Computed values

CH$_3$-functionalized a-SiO$_2$ with 4.1 Si-CH$_3$ sites per nm², B atom (in BF2; bonded to 2 F, and to C of the surface) of reacted BF3 (split into CH3BF2 (with CH3 from the slab, with no bond to the surface) and F (on Si)), at a coverage of 0.69/nm² by HSE06 ΔSCF on r2SCAN+rVV10 geometries (remark: its lab check passed, but had no case like this; one small patch, and a learned potential made the glass; other products may be lower) → binding energy E$_b$ of the boron 1s level with respect to the vacuum level of the surface without adsorbates (calibrated to one measured line) 198.56 eV
TiO$_2$:Al (α-PbO$_2$ structure, 2 Al_Ti and 1 V_O in the 16-f.u. cell), quasi-random site occupation (one cell), zero-stress geometry by PBEsol (remark: the same calculation in r2SCAN+rVV10 missed its lab check; these methods wrongly put other TiO2 phases below rutile; the α-PbO2-type cell's phonons weren't tested) → ΔE$_{tot}$ w.r.t. the rutile-type phase 25.6 meV per formula unit